Calculated properties

Compound; Symmetry; Method; Remark; Electron effective mass [m₀]
InTlF6; P-3; r²SCAN; doubtful: it relaxed to a cell whose proportions differ from the given one's by over 8%; 0.66